* SnGe7 (tin germanide) [Pmm2, No. 25], +0.8% biaxial strain in the (001) plane: DFT (PBE) E(ε) − E(0) 1.137 meV/atom, avg. in-plane stress (+ = tension) 0.945 GPa